Computed values

amorphous InGaZnO4 (cooled at 3 K/ps), O atom (bonded to 2 In, 1 Ga and 1 Zn; 3.06 Å from the defect) at interstitial H (charge +1; as a hydroxyl; nearest metals Zn at 2.4 Å, In at 2.6 Å, In at 2.7 Å, In at 2.8 Å and In at 2.8 Å) by r²SCAN (remark: not checked against measurements; a learned potential made the glass; without the cell's charged background, about 0.2 eV higher per unit of positive charge; with the core hole its sign may differ) → initial-state chemical shift of the O 1s binding energy from its mean in the defect-free film 0.16 eV, initial-state O 1s core-level shift (CLS) from the same atom's binding energy in the pristine structure 0.07 eV